Calculated properties

The (10-17) face of magnesium hafnate (MgHfO3) (space group R-3) was studied in r²SCAN, where its surface energy σ equals 1.1 J m⁻².
The (511) surface of CaBi2Ta2O9 (space group Cmc21) was studied in r²SCAN, where its surface energy σ equals 1.1 J m⁻².
Within r²SCAN, FeRu3O8 (space group Immm) is found to have a ρ of 6.45 g/cc, an atomisation energy per atom of 5.12 eV per atom and a D(E_F) of 0.204 per eV per atom.
Ca5TeS4 (space group I4/mmm) was studied in HSE, where its calculated band-gap energy equals 2.6 eV.
Within r²SCAN, the (110) face of Nb7Al9 (space group P4/mmm) is found to have a surface energy σ of 1.9 J m⁻².
Within HSE, CrSi17N24 (space group Pm) is found to have a calculated band-gap energy of 2.9 eV.
The (101) face of orthorhombic polyethylene (CH2) was studied in the study of adsorption in HSE06 (starting from r2SCAN+rVV10's structures), where its HSE06 adsorption energy of CO equals -0.07 eV.
Within r²SCAN, β-gallium oxide (space group C2/m) is found to have a ΔH_f of -2.1 eV per atom. Measurements on it find a formation enthalpy of -1089.1 kJ/mol (β, monoclinic).